crystal & symmetry & functional & computed bandgap [eV] \\
\hline
Sc5SbS5Cl8 & Pm & HSE & 2.53 \\
MgIn2S4 (magnesium indium sulfide) & I-4 & HSE & 3.03 \\
IrAu3I6 & R-3 & HSE & 2.26 \\
MgSiF6 & I4/m & r²SCAN0 & 11.58 \\